CaV$_x$Zr$_{1-x}$O$_3$ (x = 0.375) in Pnma, No. 62, disordered solid solution by r²SCAN+U -> mixing energy 23.6 meV/atom, interaction parameter 0.505 eV per shared site, density 4.48 g/cm³, volume above Vegard's law 0.9 %